Calculated properties

HSE06 gives Y3GaC (Pm-3m) (remark: doubtful: it includes the strain energy of another functional's geometry) an E_form of -0.64 eV per atom.
r²SCAN gives Cd4SSeTe2 (I-4) an E_form of -0.65 eV per atom.
HSEsol gives Ti4CrMoCo2 (P4/mmm) (superlattice, 1/1 stacking) a theoretical Eg of 0.00 eV.
r²SCAN gives Hg4SrBi2 (R-3m) a D_calc of 10.29 g/cm³, a ⟨dNN⟩ of 3.132 Å, a unit cell dimension a of 5.324 Å, a c-axis lattice parameter of 25.80 Å and a mean interatomic distance between bismuth and its 11 nearest neighbouring atoms of 3.388 Å.
r²SCAN gives Ca3MgC (Pm-3m) a cell volume per atom of 27.6 Å³ per atom.
PET-OMat-S (machine-learned potential) predicts that MoWFe2Pt4 (P4/mmm) (superlattice, 1/1 stacking) has a cell volume per atom of 14.8 Å³ per atom.
LDA predicts that bcc metallic silver has a density of states within about 0.4 eV of the Fermi energy of 0.265 states/eV per atom.
r²SCAN gives MnWP2 (P63/mmc) a density of states within about 0.4 eV of the Fermi energy of 0.411 states/eV per atom, a spin polarization around the Fermi energy of -32.40 % and a largest local spin magnetic moment μ_spin of 2.543 μ_B.
r²SCAN predicts that Fe2CoPt2Ni (P4mm) has a density of states within about 0.4 eV of the Fermi energy of 0.759 states/eV per atom, a spin polarization around the Fermi energy of -62.25 % and a largest local spin magnetic moment μ_spin of 3.243 μ_B.
PET-OMAD-S+D3(BJ) (machine-learned potential) gives CsBaSb (P63/mmc) an E_form of -0.86 eV per atom.
HLE17 predicts that Ca2Sn4Se3S3 (P2/m) (superlattice, 1/1 stacking) has a directionally averaged hole effective mass (harmonic mean) of 0.264 m0.
r²SCAN predicts that Al2SbAs (Cmmm) (superlattice, 3/3 stacking) has a cell volume per atom of 27.3 Å³ per atom.
PBEsol+DMFT predicts that TiNiIn (P63/mmc) has a max. long-lived d moment (PM state) of 0.249 μ_B, a highest instantaneous on-site magnetic moment of the d electrons of 1.657 μ_B and a mass enhancement factor of 1.275.
HSE06 gives BeCd2SSe2 (Imm2) an E_form of -0.75 eV per atom.
optPBE-vdW predicts that MnFeCo2Si2 (Pmc21) (superlattice, 1/1 stacking) has a density of states within about 0.4 eV of the Fermi energy of 0.818 states/eV per atom, a spin polarization around the Fermi energy of -23.51 % and a largest local spin magnetic moment μ_spin of 2.659 μ_B.
GGA-PBEsol predicts that GdErB3C2 (Pmmm) (superlattice, 2/2 stacking) has a density of states within about 0.4 eV of the Fermi energy of 0.971 states/eV per atom, a spin polarization around the Fermi energy of -67.95 % and a largest local spin magnetic moment μ_spin of 6.843 μ_B.